Calculated properties

When CdAlSbS(01$\bar{1}$5) (R3m, rhombohedral) is calculated with DFT-r2SCAN (remark: may be polar), the surface energy is 0.67 J/m².

We ran DFT-r2SCAN on Gd$_{2}$MoO$_{6}$ (P2$_{1}$2$_{1}$2$_{1}$, orthorhombic) and found that its shear modulus is 58 GPa and its Young's modulus is 153 GPa.

When Gd$_{2}$RhAl$_{6}$Si$_{4}$ (R$\bar{3}$m, rhombohedral) is calculated with DFT-r2SCAN (remark: the magnetic order is undecided), the net moment is 1.10 μB per atom.

We ran DFT-r2SCAN on Mg2CdTeS2 (Cmc21) and found that its electronic permittivity by r2SCAN is 4.89.

When NiPdSi$_{2}$ (Pmc2$_{1}$, orthorhombic) is calculated with DFT-r2SCAN, the shear modulus is 77 GPa and the Young's modulus is 202 GPa.

We ran DFT-r2SCAN on Ca$_{5}$VO$_{6}$ (C2/m, monoclinic) and found that its energy of formation is -3.03 eV per atom.

When SrTi$_{5}$O$_{11}$ (P2$_{1}$/c, monoclinic) is calculated with r2SCANh, the theoretical least direct gap is 4.03 eV, the theoretical band gap with spin-orbit coupling is 4.03 eV, the density is 4.25 g/cm³ and the energy above competing phases is 9 meV/atom.

We ran r2SCAN+U with independent particles and r2SCAN+U's gap, where absorption reaches 1 per μm on Co$_{3}$O$_{2}$(BO$_{3}$) (Pbam, orthorhombic) (gap: own, wavelength: 432, thickness: 500) (remark: 0.34 eV above the gap) and found that its photon energy at which absorption reaches 1 per μm is 2.07 eV.

We ran DFT-r2SCAN on HfTiCN (R3m, rhombohedral) and found that its density is 9.55 g/cm³, its energy above competing phases is 52 meV/atom, its cohesive energy is 7.37 eV/atom and its states at Fermi level is 0.30 per eV per atom.

We ran DFT-HSE06 on Li$_{2}$SrBr$_{4}$ (C2/m, monoclinic) and found that its theoretical band gap is 5.79 eV.

We ran DFT-PBEsol on Y$_{3}$Se$_{3}$S (I4$_{1}$32, cubic) (compare: mixture) and found that its volume in PBEsol is 25.05 Å³ per atom and its formation energy in PBEsol is -1.966 eV per atom.

When andalusite (Al$_{2}$SiO$_{5}$) is calculated with DFT-HSE06, the theoretical band gap is 6.83 eV. In experiments on it, the band gap is 9.2 eV (andalusite, 300 K, normal-incidence specular reflectance).

We ran r2SCAN, from the optical spectrum on Nd3Cu4Sn4 (Immm) and found that its plasma energy of the free electrons is 3.00 eV.

We ran DFT-r2SCAN on Sr$_{2}$F$_{5}$(110) (Ibam, orthorhombic) and found that its surface energy is 0.57 J/m².

When CdGaON (Pmc2$_{1}$, orthorhombic) is calculated with DFT-r2SCAN, the net moment is 0.00 μB per atom.

We ran DFT-r2SCAN on the (321) surface of Nb3Ni (Pm-3n) (no spin) and found that its surface energy is 2.52 J/m².